Calculated properties

formula & system & method & remark & lasting energy change (of the relaxed slab and whatever left it, at rest, over the untouched slab and the free projectile) [eV] \\
\hline
fluorinated m-HfO$_{2}$(-111) (18.3 F/nm²) & one impact of a neutral 25 eV Xe atom, vertical incidence, aimed 0.1 Å from the highest Hf, line passing 0.54 Å from an F at z = +1.8 Å and 0.10 Å from an Hf at z = 0 (z up from the top), slab 0 K & r²SCAN+rVV10 on r²SCAN geometries & not checked against measurements; one trajectory, not a mean & 1.28 \\
clean Si(100)-p(2×2) with buckled dimers & one impact of a neutral 25 eV Kr atom, incidence: normal, aim offset: 0.1 Å from the highest Si, impact parameters: 0.10 Å (Si, top) and 1.82 Å (Si, 1.4 Å below top), slab: 0 K & r²SCAN+rVV10 on r²SCAN geometries & not checked against measurements; not converged with the k-mesh; one trajectory, not a mean & 3.77 \\